Within r2SCAN+rVV10 with HSE06 band edges, an Ar(100)/CaZnF₄(001) heterostructure is found to have a valence band discontinuity ΔE_v (positive if higher in the film) of -0.523 eV and a conduction band discontinuity ΔE_c (positive if higher in the film) of 2.07 eV.
a Sr₃Ti₂O₇(001)/FeAs₂(010) heterostructure was studied in r2SCAN+rVV10 with HSE06 band edges, where its valence band discontinuity ΔE_v (positive if higher in the film) equals 0.165 eV and its conduction band discontinuity ΔE_c (positive if higher in the film) equals 2.29 eV.
a Ba₂MgWO₆(110)/MoSe₂(0001) heterostructure, lattice match 2 was studied in r2SCAN+rVV10 with HSE06 band edges, where its valence band discontinuity ΔE_v (positive if higher in the film) equals -1.87 eV and its conduction band discontinuity ΔE_c (positive if higher in the film) equals 1.02 eV.
Within r2SCAN+rVV10 with HSE06 band edges, a BeO(112̄0)/SiC(110) (F4̄3m) heterostructure is found to have a valence band discontinuity ΔE_v (positive if higher in the film) of -3.21 eV and a conduction band discontinuity ΔE_c (positive if higher in the film) of 4.16 eV.
Within r2SCAN+rVV10 with HSE06 band edges, a SiO₂(001) (P4₁2₁2)/TeO₂(100) heterostructure is found to have a valence band discontinuity ΔE_v (positive if higher in the film) of -2.12 eV and a conduction band discontinuity ΔE_c (positive if higher in the film) of 1.31 eV.
P42/nmc ZrO2(100) on P-3m1 SrMg2As2(10-11) was studied in r2SCAN+rVV10 with HSE06 band edges, where its valence band discontinuity ΔE_v (positive if higher in the film) equals -3.71 eV and its conduction band discontinuity ΔE_c (positive if higher in the film) equals 0.129 eV.
a CaCd₂As₂(0001)/Si(100) heterostructure, lattice match 3 was studied in r2SCAN+rVV10 with HSE06 band edges, where its valence band discontinuity ΔE_v (positive if higher in the film) equals -0.268 eV and its conduction band discontinuity ΔE_c (positive if higher in the film) equals -0.478 eV.
a ZnV₂O₆(201)/LiCl(100) heterostructure, lattice match 2 was studied in r2SCAN+rVV10 with HSE06 band edges, where its valence band discontinuity ΔE_v (positive if higher in the film) equals -0.781 eV and its conduction band discontinuity ΔE_c (positive if higher in the film) equals -5.09 eV.
Within r2SCAN+rVV10 with HSE06 band edges, a SrCaSi(001)/TlAlF₄(001) heterostructure is found to have a valence band discontinuity ΔE_v (positive if higher in the film) of 4.20 eV and a conduction band discontinuity ΔE_c (positive if higher in the film) of -0.225 eV.
a TbN(100)/cubic ZrO₂(110) heterostructure was studied in r2SCAN+rVV10 with HSE06 band edges (remark: 4f levels left out), where its valence band discontinuity ΔE_v (positive if higher in the film) equals 2.25 eV and its conduction band discontinuity ΔE_c (positive if higher in the film) equals -2.01 eV.
a ZnSe(110)/Mg₃NF₃(100) heterostructure, lattice match 2 was studied in r2SCAN+rVV10 with HSE06 band edges, where its valence band discontinuity ΔE_v (positive if higher in the film) equals 1.18 eV and its conduction band discontinuity ΔE_c (positive if higher in the film) equals -1.96 eV.
a cubic CdSe(110)/CsPbCl₃(100) heterostructure was studied in r2SCAN+rVV10 with HSE06 band edges, where its valence band discontinuity ΔE_v (positive if higher in the film) equals -0.268 eV and its conduction band discontinuity ΔE_c (positive if higher in the film) equals -0.430 eV.
Within r2SCAN+rVV10 with HSE06 band edges, a GaP(110)/AlN(112̄0) heterostructure is found to have a valence band discontinuity ΔE_v (positive if higher in the film) of 2.16 eV and a conduction band discontinuity ΔE_c (positive if higher in the film) of -1.27 eV.
Within r2SCAN+rVV10 with HSE06 band edges, a Pb₂OClF(111)/trigonal La₂O₃(0001) heterostructure is found to have a valence band discontinuity ΔE_v (positive if higher in the film) of 0.173 eV and a conduction band discontinuity ΔE_c (positive if higher in the film) of -1.76 eV.
a TlInSe₂(110)/MgB₇(001) heterostructure was studied in r2SCAN+rVV10 with HSE06 band edges, where its valence band discontinuity ΔE_v (positive if higher in the film) equals 0.295 eV and its conduction band discontinuity ΔE_c (positive if higher in the film) equals -0.910 eV.
Within r2SCAN+rVV10 with HSE06 band edges, F-43m AlAs(110) on Fm-3m Rb2TeCl6(110) is found to have a valence band discontinuity ΔE_v (positive if higher in the film) of 2.03 eV and a conduction band discontinuity ΔE_c (positive if higher in the film) of 0.935 eV.
Within r2SCAN+rVV10 with HSE06 band edges, a ZnPtF₆(011̄2)/GaF₃(011̄2) heterostructure is found to have a valence band discontinuity ΔE_v (positive if higher in the film) of 2.10 eV and a conduction band discontinuity ΔE_c (positive if higher in the film) of -1.39 eV.
a HfO₂(010) (Pbca)/Ta₃N₅(110) heterostructure was studied in r2SCAN+rVV10 with HSE06 band edges, where its valence band discontinuity ΔE_v (positive if higher in the film) equals -2.68 eV and its conduction band discontinuity ΔE_c (positive if higher in the film) equals 1.09 eV.
a KZnF₃(110)/SnO₂(110) heterostructure, lattice match 2 was studied in r2SCAN+rVV10 with HSE06 band edges, where its valence band discontinuity ΔE_v (positive if higher in the film) equals -1.20 eV and its conduction band discontinuity ΔE_c (positive if higher in the film) equals 2.32 eV.
Within r2SCAN+rVV10 with HSE06 band edges, a SmSF(001)/cubic CdS(100) heterostructure (remark: 4f levels left out) is found to have a valence band discontinuity ΔE_v (positive if higher in the film) of -1.44 eV and a conduction band discontinuity ΔE_c (positive if higher in the film) of -1.51 eV.
Within r2SCAN+rVV10 with HSE06 band edges, a ScPO₄(100)/CuInSe₂(101) heterostructure is found to have a valence band discontinuity ΔE_v (positive if higher in the film) of -3.49 eV and a conduction band discontinuity ΔE_c (positive if higher in the film) of 2.48 eV.
P4/nmm PbClF(001) on F-43m InP(100) was studied in r2SCAN+rVV10 with HSE06 band edges, where its valence band discontinuity ΔE_v (positive if higher in the film) equals -2.72 eV and its conduction band discontinuity ΔE_c (positive if higher in the film) equals 0.188 eV.
P4/nmm CaHI(001) on P4mm BaTiO3(100) was studied in r2SCAN+rVV10 with HSE06 band edges, where its valence band discontinuity ΔE_v (positive if higher in the film) equals -0.0866 eV and its conduction band discontinuity ΔE_c (positive if higher in the film) equals 0.543 eV.
Within r2SCAN+rVV10 with HSE06 band edges, a PbSe(100)/tetragonal BaTiO₃(100) heterostructure is found to have a valence band discontinuity ΔE_v (positive if higher in the film) of 2.73 eV and a conduction band discontinuity ΔE_c (positive if higher in the film) of -0.242 eV.
Within r2SCAN+rVV10 with HSE06 band edges, a CoF₂(100)/AlInP₂(112) [zincblende (110)] heterostructure is found to have a valence band discontinuity ΔE_v (positive if higher in the film) of -2.24 eV and a conduction band discontinuity ΔE_c (positive if higher in the film) of 0.543 eV.
a GaAs(110)/La₂Si₂O₇(011) heterostructure was studied in r2SCAN+rVV10 with HSE06 band edges, where its valence band discontinuity ΔE_v (positive if higher in the film) equals 2.45 eV and its conduction band discontinuity ΔE_c (positive if higher in the film) equals -3.19 eV.
an Au₂O₃(010)/LiNbO₂(0001) heterostructure was studied in r2SCAN+rVV10 with HSE06 band edges, where its valence band discontinuity ΔE_v (positive if higher in the film) equals -0.963 eV and its conduction band discontinuity ΔE_c (positive if higher in the film) equals -0.821 eV.
Within r2SCAN+rVV10 with HSE06 band edges, a Ca₃Ti₂O₇(100)/Sb₂S₃(100) heterostructure is found to have a valence band discontinuity ΔE_v (positive if higher in the film) of -1.35 eV and a conduction band discontinuity ΔE_c (positive if higher in the film) of 0.896 eV.
Fm-3m LiBr(100) on Pnma CaTiO3(010) was studied in r2SCAN+rVV10 with HSE06 band edges, where its valence band discontinuity ΔE_v (positive if higher in the film) equals 0.896 eV and its conduction band discontinuity ΔE_c (positive if higher in the film) equals 3.10 eV.
Within r2SCAN+rVV10 with HSE06 band edges, an In₂O₃(100)/GeAsSe(001) heterostructure is found to have a valence band discontinuity ΔE_v (positive if higher in the film) of -1.71 eV and a conduction band discontinuity ΔE_c (positive if higher in the film) of -1.38 eV.
Within r2SCAN+rVV10 with HSE06 band edges, I-43m Li3NbO4(110) on P21/c Ca3WO6(10-1) is found to have a valence band discontinuity ΔE_v (positive if higher in the film) of -0.106 eV and a conduction band discontinuity ΔE_c (positive if higher in the film) of 0.758 eV.
a GaO₂H(100)/InS(010) heterostructure was studied in r2SCAN+rVV10 with HSE06 band edges, where its valence band discontinuity ΔE_v (positive if higher in the film) equals -3.00 eV and its conduction band discontinuity ΔE_c (positive if higher in the film) equals 0.637 eV.